AlGaN<sub>2</sub>(010)/Ta(100)
functional: r2SCAN+rVV10
remark: this method missed its lab check
ion-clamped dielectric constant of the film perpendicular to its plane: 4.76

cubic ZrO<sub>2</sub>(111)/single-layer SnS<sub>2</sub>
functional: r2SCAN+rVV10
remark: it rests on a soft mode; this method missed its lab check
static dielectric constant ε<sub>⊥</sub> of the film perpendicular to its plane: 37.4